DFT results

IGZO (InGaZnO4) (P2/m), tin dopant on a gallium site complexed with a gallium vacancy (Sn_Ga–V_Ga), Ga and Zn ordered in rows, charge -1, spin 1/2, about C1 symmetry, nucleus: Zn with 4 O at 1.96 to 1.99 Å, 1.99 Å from the atom with the most spin by HSE06 hybrid DFT (remark: this charge is never the stable one) => zinc-67 nuclear quadrupole coupling constant (NQCC) 10.6 MHz, η_EFG 0.68, Voronoi atomic spin population ρ 0.003 electrons, atomic s spin population ρs (PAW sphere) -0.004 electrons, l = 1 component of the spin population in the atom's PAW sphere -0.005 electrons, Nd↑ − Nd↓ in the atom's PAW sphere 0.011 electrons
alpha-cristobalite SiO2 (101) surface carrying 4.9 × 10¹⁴ NH2/cm², band of the N-H stretch of NH bonded to Hf and Si (one mode per cell) at the reacting site after the step N-H* + Hf(NEtMe)4 → N-Hf(NEtMe)3* + HNEtMe, 1.6 nm² cell by DFT (PBEsol) (remark: not checked against measurements; one of several forms of this termination; the product may have lower forms) => infrared intensity I⊥ (per cell, field perpendicular to the surface plane) 1.6 km/mol